First-principles data

At the RPBE//rev-vdW-DF2 level, C2H5 adsorbed on Rh(111) precovered with 1.9 (MeCp) per nm² (1.57 nm² cell) (remark: the same calculation in rev-vdW-DF2 missed its lab check on clean surfaces; the clean surface's cell may differ in width) shows a weakening of adsorption relative to the clean surface (positive if weaker) of 0.19 eV.
According to RPBE//rev-vdW-DF2, H$_{2}$O adsorbed on the (111) surface of Ir precovered with 2.5 Me-amd per nm² (1.61 nm² cell, Me-amd: N,N'-dimethylacetamidinate) (remark: the same calculation in rev-vdW-DF2 missed its lab check on clean surfaces; the clean surface's cell may differ in width; it binds differently on the clean surface) has a weakening of adsorption relative to the clean surface (positive if weaker) of -0.30 eV.
At the r2SCAN+rVV10//rev-vdW-DF2 level, HBr(ads) on Br-precovered Mo(321) with an Br areal density of 6.3 × 10^14 cm⁻² (surface cell area 1.11 nm²) (remark: the same calculation in rev-vdW-DF2 missed its lab check on clean surfaces; it binds differently on the clean surface) shows a weakening of adsorption relative to the clean surface (positive if weaker) of 0.44 eV.
At the RPBE//rev-vdW-DF2 level, SiH3CH3 adsorbed on Si-terminated tetragonal MoSi2(112) precovered with 1.8 C6H6 per nm² (1.65 nm² cell) (remark: the same calculation in rev-vdW-DF2 missed its lab check on clean surfaces; the clean surface's cell may differ in width) shows a weakening of adsorption relative to the clean surface (positive if weaker) of 0.01 eV.